Crystal & Space group & Case & Method & Density of states within about 0.2 eV of the Fermi level [states/eV per atom] \\
\hline
tetragonal IrAuSn$_{4}$ & P4/mmm, #123 & (101) slab, slab thickness = 11.3 Å & r²SCAN+SOC & 0.379 \\